HISS gives Al at the Hf position paired with a vacancy on the O sublattice in monoclinic HfO2 in #14 (3-coordinate O site, mean O–Hf bond length 2.08 Å, spin-only moments 1 μB (charge 0) and 0 μB (charge -1), charge -1 in a higher-lying local minimum) (remark: the host also self-traps holes; such values missed their lab check) a vertical emission energy if radiative (hole capture at charge -1) of 4.45 eV and a vertical photoionization energy (hole release from charge 0) of 6.56 eV.
HSE06 predicts that S on Si's site next to Zn on Si's site in diamond cubic Si in Fd-3m (net spin 1 μB at charge +1 and 0 μB at charge 0) (remark: such energies were too low in their lab check) has a vertical emission energy if radiative (electron capture at charge +1) of 0.96 eV and a vertical photoionization energy (hole release from charge +1) of 0.18 eV.
HISS gives Ge at the Si position paired with Mg at the Si position in 4H-SiC (at the h site of Si and the k site of Si, spin moment 2 μB in charge state 0 and 1 μB in charge state -1) (remark: the pair isn't bound at some charges; such values missed their lab check) a vertical emission energy if radiative (electron capture at charge 0) of 2.33 eV, a vertical photoionization energy (electron release from charge -1) of 3.19 eV, a vertical emission energy if radiative (hole capture at charge -1) of 0.49 eV and a vertical photoionization energy (hole release from charge 0) of 1.36 eV.
HISS gives Ru on Zn's site in wurtzite ZnO in P63mc (net spin 1 μB at charge +3 and 0 μB at charge +2) (remark: such values missed their lab check) a vertical emission energy if radiative (electron capture at charge +3) of 2.02 eV and a vertical photoionization energy (hole release from charge +3) of 1.44 eV.
HSE06 predicts that S at the O position in ZrHfO4 in #7 (O site, 2 Hf + 2 Zr neighbours at a mean 2.19 Å, net moment 0 μB at charge +4 and 1 μB at charge +3, metastable form at charge +3) (remark: it has rearranged away from the named sites; one charge is never the lowest (negative U); such energies were too low in their lab check) has a vertical emission energy if radiative (electron capture at charge +4) of 0.69 eV and a vertical photoionization energy (electron release from charge +3) of 5.55 eV.
DD-r²SCAN gives Sc on Ce's site in ceria (CeO2) in Fm-3m (net spin 2 μB at charge +1 and 1 μB at charge 0) (remark: the same atoms are lower as another defect; such values missed their lab check) a vertical emission energy if radiative (electron capture at charge +1) of 1.45 eV and a vertical photoionization energy (hole release from charge +1) of 2.15 eV.
HISS gives a substitutional S dopant paired with a lattice vacancy in Ge (spin state with total moment 0 μB for defect charge 0 and 1 μB for defect charge -1) (remark: the spin is unsure; such values missed their lab check) a vertical emission energy if radiative (electron capture at charge 0) of 0.53 eV, a vertical photoionization energy (electron release from charge -1) of 0.76 eV, a vertical emission energy if radiative (hole capture at charge -1) of 0.30 eV and a vertical photoionization energy (hole release from charge 0) of 0.53 eV.
r²SCAN predicts that Bi at the B position in c-BAs (spin state with total moment 1 μB for defect charge +1 and 0 μB for defect charge 0) (remark: such energies were too low in their lab check) has a vertical emission energy if radiative (electron capture at charge +1) of 0.56 eV, a vertical photoionization energy (electron release from charge 0) of 0.73 eV, a vertical emission energy if radiative (hole capture at charge 0) of 0.64 eV and a vertical photoionization energy (hole release from charge +1) of 0.82 eV.
r²SCAN predicts that the F interstitial in α-quartz SiO2 in #154 (M_tot = 0 μ_B at q = +1, M_tot = 1 μ_B at q = 0, metastable state at q = 0) (remark: the same atoms are lower as another defect; such energies were too low in their lab check) has a vertical emission energy if radiative (electron capture at charge +1) of 2.57 eV and a vertical photoionization energy (hole release from charge +1) of 4.04 eV.
HISS predicts that Bi at the Y position in cubic Y2O3 (6-coordinate Y site, mean Y–O bond length 2.28 Å, spin-only moments 1 μB (charge -1) and 0 μB (charge -2), charge -1 in a higher-lying local minimum) (remark: one charge is never the lowest (negative U); such values missed their lab check) has a vertical emission energy if radiative (electron capture at charge -1) of 0.13 eV and a vertical photoionization energy (electron release from charge -2) of 2.57 eV.
HISS gives Re at the Ga position in beta-Ga2O3 (6-coordinate Ga site, mean Ga–O bond length 2.00 Å, spin-only moments 0 μB (charge +4) and 1 μB (charge +3), charge +4 in a higher-lying local minimum) (remark: such values missed their lab check) a vertical emission energy if radiative (electron capture at charge +4) of 3.34 eV.
DD-r²SCAN predicts that Pt on Zr's site in monoclinic ZrO2 in P21/c (net spin 1 μB at charge -1 and 0 μB at charge -2, in a metastable form at charge -1) (remark: one charge is never the lowest (negative U); such values missed their lab check) has a vertical emission energy if radiative (electron capture at charge -1) of 2.25 eV and a vertical photoionization energy (electron release from charge -2) of 4.38 eV.
HISS predicts that a substitutional W dopant in cubic diamond (C) (spin state with total moment 0 μB for defect charge +2 and 1 μB for defect charge +1) (remark: such values missed their lab check) has a vertical emission energy if radiative (electron capture at charge +2) of 4.49 eV and a vertical photoionization energy (hole release from charge +2) of 1.53 eV.
r²SCAN predicts that P at the N position paired with a Ga interstitial in GaN (spin state with total moment 1 μB for defect charge +2 and 0 μB for defect charge +1) (remark: one charge is never the lowest (negative U); such energies were too low in their lab check) has a vertical emission energy if radiative (electron capture at charge +2) of 0.25 eV, a vertical photoionization energy (electron release from charge +1) of 1.82 eV, a vertical emission energy if radiative (hole capture at charge +1) of 0.54 eV and a vertical photoionization energy (hole release from charge +2) of 2.11 eV.
DD-r²SCAN predicts that Si at the Al position paired with a vacancy on the Al sublattice in AlN (spin state with total moment 2 μB for defect charge 0 and 1 μB for defect charge -1) (remark: such values missed their lab check) has a vertical emission energy if radiative (electron capture at charge 0) of 3.25 eV, a vertical photoionization energy (electron release from charge -1) of 4.87 eV, a vertical emission energy if radiative (hole capture at charge -1) of 1.77 eV and a vertical photoionization energy (hole release from charge 0) of 3.40 eV.
DD-r²SCAN predicts that Sn at the La position in hexagonal La2O3 (M_tot = 0 μ_B at q = +1, M_tot = 1 μ_B at q = 0, metastable state at q = +1) (remark: one charge is never the lowest (negative U); the host also self-traps holes; such values missed their lab check) has a vertical emission energy if radiative (hole capture at charge 0) of 1.95 eV and a vertical photoionization energy (hole release from charge +1) of 4.81 eV.
HISS gives the H interstitial paired with an O interstitial in cubic In2O3 (spin state with total moment 1 μB for defect charge 0 and 0 μB for defect charge -1) (remark: one charge is never the lowest (negative U); the host also self-traps holes; such values missed their lab check) a vertical emission energy if radiative (hole capture at charge -1) of 0.68 eV.
r²SCAN predicts that Co at the Ti position in anatase TiO2 (M_tot = 3 μ_B at q = +2, M_tot = 2 μ_B at q = +1, metastable state at q = +2) (remark: the same atoms are lower as another defect; such energies were too low in their lab check) has a vertical emission energy if radiative (electron capture at charge +2) of 1.73 eV.
HISS gives Al at the Ge position in rutile GeO2 (spin state with total moment 1 μB for defect charge 0 and 0 μB for defect charge -1) (remark: such values missed their lab check) a vertical emission energy if radiative (electron capture at charge 0) of 2.58 eV and a vertical photoionization energy (hole release from charge 0) of 2.46 eV.
DD-r²SCAN gives a Zn antisite on the Ga site paired with a vacancy on the Ga sublattice in ZnGaInO4 in #10 (ordered cations, spin moment of 2 μB in the 0 charge state and 1 μB in the -1 charge state) (remark: such values missed their lab check) a vertical emission energy if radiative (electron capture at charge 0) of 0.10 eV, a vertical photoionization energy (electron release from charge -1) of 3.46 eV, a vertical emission energy if radiative (hole capture at charge -1) of 0.62 eV and a vertical photoionization energy (hole release from charge 0) of 3.98 eV.
DD-r²SCAN gives Si at the Al position paired with the H interstitial in sapphire (Al2O3) (M_tot = 1 μ_B at q = +1, M_tot = 0 μ_B at q = 0, metastable state at q = 0) (remark: one charge is never the lowest (negative U); such values missed their lab check) a vertical emission energy if radiative (electron capture at charge +1) of 1.93 eV, a vertical photoionization energy (electron release from charge 0) of 7.20 eV, a vertical emission energy if radiative (hole capture at charge 0) of 2.95 eV and a vertical photoionization energy (hole release from charge +1) of 8.22 eV.
HSE06 predicts that the H interstitial in GaP (M_tot = 0 μ_B at q = +1, M_tot = 1 μ_B at q = 0, metastable state at q = 0) (remark: one charge is never the lowest (negative U); such energies were too low in their lab check) has a vertical emission energy if radiative (electron capture at charge +1) of 0.33 eV, a vertical photoionization energy (electron release from charge 0) of 0.86 eV, a vertical emission energy if radiative (hole capture at charge 0) of 1.39 eV and a vertical photoionization energy (hole release from charge +1) of 1.93 eV.
DD-r²SCAN predicts that Ni at the Sn position in rutile SnO2 (spin state with total moment 1 μB for defect charge +1 and 0 μB for defect charge 0) (remark: a lower electronic state was found; such values missed their lab check) has a vertical emission energy if radiative (electron capture at charge +1) of 1.81 eV and a vertical photoionization energy (hole release from charge +1) of 2.17 eV.
DD-r²SCAN gives a Te interstitial in CdTe (spin state with total moment 0 μB for defect charge +2 and 1 μB for defect charge +1) (remark: the same atoms are lower as another defect; such values missed their lab check) a vertical emission energy if radiative (electron capture at charge +2) of 0.66 eV and a vertical photoionization energy (hole release from charge +2) of 1.14 eV.